Formula & Symmetry & Case & Method & Remark & Result & observed \\
\hline
Al$_6$AsSb$_5$ & Cm, no. 8 & neutral Al vacancy (site 1 of 6), 48-atom supercell, referenced to the pure elements & PET-MAD-S 1.6+D3(BJ) (machine-learned potential) & - & formation energy 2.80 eV & - \\
VRh$_3$ & Pm$\bar{3}$m, no. 221 & (311) surface plane, 4.5-Å-thick slab & HSE06 & - & work function 4.86 eV & - \\
Cu6Zn5Al & Cmmm & (010) surface, 18.9 Å film & SOGGA & - & work function 4.80 eV & - \\
Sn$_3$GeS$_4$Se$_4$ & - & two-dimensional (2D) nanosheet & HSE06 & - & computed widest gap near the Fermi level 1.233 eV; computed gap between filled and empty levels 1.233 eV & - \\
Co$_3$Zn & P$\bar{6}$m2, no. 187 & - & r²SCAN & - & lattice constant a 2.528 Å; lattice constant c 8.195 Å; density 8.866 g/cm³; mean distance to the nearest neighbour 2.463 Å; shortest distance between two atoms 2.442 Å & - \\
ScV$_2$B$_6$ & P6/mmm, no. 191 & - & r²SCAN+rVV10 & - & density of states within about 0.4 eV of the Fermi level 0.305 states/eV per atom & - \\
MnHgTe$_2$ & R$\bar{3}$m, no. 166 & (11$\bar{2}$0) surface plane, 7.6-Å-thick slab & HSE06 & - & magnetic moment 0.97 μB per atom & - \\
TaW & Fd$\bar{3}$m, no. 227 & - & GAM & doubtful: it includes the strain energy of another functional's geometry & formation energy -0.04 eV per atom & - \\
MgScPdNi & F-43m & neutral Mg vacancy, 32-atom cell, from the pure elements & r²SCAN & - & formation energy 2.29 eV & - \\
GaAl$_3$PAs$_3$ & Pmm2, no. 25 & - & HSE06 & - & computed widest gap near the Fermi level 2.005 eV; computed gap between filled and empty levels 2.005 eV & - \\
3R-YCuO$_2$ & - & Si dopant on an O site, doped with 12.5% silicon & HSE06 & - & computed widest gap near the Fermi level 0.908 eV; computed gap between filled and empty levels 0.908 eV & undoped YCuO2 (phase not stated): optical gap 3.5 eV \\
WCo$_3$Ni$_4$ & I4/mmm, no. 139 & neutral interstitial H atom, 32-atom supercell, referenced to the pure elements & optPBE-vdW & doubtful: it includes the strain energy of another functional's geometry & formation energy 0.37 eV & - \\
Au$_6$CuAgSn$_6$ & R3, no. 146 & - & HSE06 & - & formation energy -0.04 eV per atom & - \\
NiO$_2$ (nickel dioxide) & - & Cl dopant on an O site in a sheet, 1 of 24 replaced & AM05 & - & net spin moment of the cell 1 μB; largest spin moment on one atom 0.174 μB & - \\
Mn6Ge2P & P-62m & (10-10) surface, 21.9 Å film & LDA & doubtful: the result may owe much to the strain of another method's geometry & work function 4.31 eV & - \\
Pb$_5$SnS$_6$ & P2/m, no. 10 & - & HSE06 & - & volume 26.2 Å³ per atom & - \\